crystal	space group	theory	density [g/cm3]	average nearest-neighbour interatomic distance [angstrom]	cell parameter a [angstrom]	average distance from the Cd site to its 8 nearest neighbors [angstrom]	observed
fluorite cadmium difluoride	Fm-3m	DFT-LDA	6.724	2.293	5.296	2.293	density = 6.33 g/cm³ (298 K), a = 5.39 Å (cF12)